DFT results

c-boron nitride, carbon on the nitrogen site complexed with silicon on the boron site (C<sub>N</sub>–Si<sub>B</sub>), spin-1/2 defect with charge +1 in a roughly C_3v configuration; r²SCAN on HSE06 geometries (remark: probably depends on the cell's size); total net spin on boron atoms 0.01 electrons; total net spin on carbon atoms 0.18 electrons; total net spin on nitrogen atoms 0.77 electrons; total net spin on silicon atoms 0.04 electrons